Calculated properties

| crystal | space group | case | theory | remark | result |
|---|---|---|---|---|---|
| Cs4SSe | R-3m | neutral S vacancy, 24-atom cell, from the pure elements | DFT-r2SCAN | - | ΔE_f 4.23 eV |
| MnAu3 | - | (100) film, about 8 Å thick | DFT-r2SCAN | - | spin polarisation in the vicinity of the Fermi level -29.04 %; maximum spin magnetic moment on a single atom 4.519 μB |
| TiCoPdGa intermetallic | F-43m | - | DFT-r2SCAN | - | DOS within ~0.4 eV of E_F 0.359 states/eV per atom; spin polarisation in the vicinity of the Fermi level 30.81 %; maximum spin magnetic moment on a single atom 1.591 μB |
| Zn2Si2PAs3 | C2 | - | DFT-HSE06 | - | ΔE_f -0.31 eV/atom |
| Rb2TiBrI5 | I4mm | neutral I_Br, 36-atom cell, from the pure elements | DFT-PBEsol | - | ΔE_f 0.51 eV |
| Sr2ScSbO6 | - | (010) film, about 11 Å thick | DFT-PBEsol | - | lattice constant a 5.678 Å; cell parameter along the b axis 9.816 Å; average nearest-neighbour interatomic distance 2.060 Å; thickness between the outermost atoms 10.55 Å |
| WFe4Zn intermetallic | F-43m | - | AM05 | - | DOS within ~0.4 eV of E_F 0.904 states/eV per atom; spin polarisation in the vicinity of the Fermi level -7.04 %; maximum spin magnetic moment on a single atom 1.770 μB |
| platinum germanide Pt8Ge | I4/mmm | - | DFT-PBEsol | - | elastic stiffness constant C33 310.0 GPa; elastic stiffness constant C44 75.84 GPa; Voigt-Reuss-Hill Poisson ratio ν_VRH 0.402; longitudinal acoustic velocity (polycrystalline average) 4.119 km s⁻¹; speed of sound (shear waves, polycrystal) 1.667 km s⁻¹; Debye temperature from elastic constants 228.1 K |
| Ti2RuZn intermetallic | P4/mmm | neutral Ti_Ru, 32-atom cell, from the pure elements | PET-MAD-S 1.6 (machine-learned potential) | - | ΔE_f 1.35 eV |
| Zn8S3Se3Te2 | P3m1 | neutral Se_Te (site 1 of 2), 48-atom cell, from the pure elements | DFT-HSE06 | doubtful: it includes the strain energy of another functional's geometry | ΔE_f -0.87 eV |
| Y3Ir intermetallic | Pnma | (1 0 0) face, 7.2 Å film | DFT-HSE06 | - | work function Φ 2.92 eV |
| manganese tin carbide Mn3SnC | Pm-3m | P_C, 1 in 8 | DFT-r2SCAN | - | lattice constant a 4.202 Å; average distance from the dopant site to its 6 nearest neighbors 2.262 Å; relative variation of the volume per atom 4.121 % |